antifluorite Be2C: theory against experiment

Poisson's ratio: lab: 0.1 | calculated: rev-vdW-DF2 0.085; DFT (PBEsol) 0.084; vdW-DF3-opt2 0.085; DFT (PBE) 0.087; r2SCAN meta-GGA 0.079; BEEF-vdW 0.086; PBE0 0.08; revPBE 0.087; HSEsol 0.079; HSE06 hybrid DFT 0.08; DFT-LDA 0.084; SCAN 0.078; MS2 0.088; PET-MAD-S 1.6 (machine-learned potential) 0.057
Lattice thermal conductivity at 300 K: lab: 21 W/(m K) (thermal conductivity, cubic, 293 K); 20.9 W/(m K) (thermal conductivity, cubic) | calculated: Boltzmann equation in r2SCAN 108.9 W/(m K); Boltzmann equation in r2SCAN+rVV10 111 W/(m K); PET-OMAD-S (machine-learned potential) 106 W/(m K); DFT (PBEsol) 111.4 W/(m K); PET-OMat-S (machine-learned potential) 107.3 W/(m K); r2SCAN meta-GGA 110 W/(m K)
Formation energy: lab: -116.97 kJ/mol, or -0.4041 eV/atom (formation enthalpy, 298 K); -28 kcal/mol, or -0.405 eV/atom (formation enthalpy, cubic) | calculated: LAK -0.258 eV/atom; revPBE+D3 -0.265 eV/atom; the RPA on formation and cohesion (on PBE's orbitals) -0.36 eV/atom; DFT (PBE) -0.233 eV/atom; PBE0 -0.292 eV/atom; revTPSS -0.256 eV/atom; r2SCAN meta-GGA -0.289 eV/atom; PET-OMATPES (a learned potential that was trained on r2SCAN), at its own relaxed structure and not DFT's -0.309 eV/atom; DFT-LDA -0.301 eV/atom; r2SCAN+D3 -0.299 eV/atom; HSE06 hybrid DFT -0.296 eV/atom; the RPA on formation and cohesion (on r2SCAN's orbitals) -0.37 eV/atom; DFT (PBEsol) -0.259 eV/atom; PET-MAD (a learned potential that was trained on r2SCAN), at its own relaxed structure and not DFT's -0.286 eV/atom